Computed values

YWC2 (space group #62), (110) surface plane, 7.2 Å thick film; r²SCAN+D3(BJ)-ATM; work function φ 3.77 eV
Ti5In4Ga (space group P4/mmm), (110) surface, 4.1 Å film; DFT-r2SCAN; work function φ 4.23 eV
Ag2In (space group #62), (001) surface plane, 13.2 Å thick film; DFT-r2SCAN; work function φ 4.19 eV
Ni2CuIn2 (space group #164), (10-10) surface plane, 10.7 Å thick film; DFT-r2SCAN; work function φ 4.34 eV
Ta3Nb4Rh (space group #123), (110) surface plane, 11.5 Å thick film; optB88-vdW; work function φ 4.86 eV
Zr2Co2Cu (space group #127), (101) surface plane, 12.2 Å thick film; DFT-PBEsol; work function φ 3.61 eV
In2SSeTe (space group #8), 2D sheet, 3L; DFT (LDA) (remark: doubtful); work function φ 5.26 eV
MoIr2 (space group #141), (001) surface plane, 11.5 Å thick film; DFT-HSE06; work function φ 5.15 eV
Ti2Co (space group #139), (101) surface plane, 11.3 Å thick film; DFT (LDA); work function φ 3.38 eV
V6Mo (space group C2/m), (100) surface, 8.9 Å film; r²SCAN+SOC; work function φ 3.93 eV
MgIr2Sn2 (space group #164), (0001) surface plane, 10.8 Å thick film; DFT-HSE06; work function φ 4.71 eV
Ca4PtAu, film, in (101) orientation,, slab thickness ca. 12 Å, Miller indices {111} in the underlying cubic lattice, Mg substitution at the outermost Ca positions; DFT-PBEsol; work function φ 3.78 eV
ZrTa2NbN4 (space group P4mm), (110) surface, 8.8 Å film; DFT-HSE06; work function φ 2.54 eV
Zr6PdSe2 (space group P-62m), (10-10) surface, 19.3 Å film; r²SCAN+SOC; work function φ 3.62 eV
SrMgPd4Sn2 (space group R-3m), (11-20) surface, 6.8 Å film; HSE12s; work function φ 3.83 eV
Mg2Sc2Co (space group I4/mmm), (001) surface, 10.0 Å film; DFT-HSE06; work function φ 3.31 eV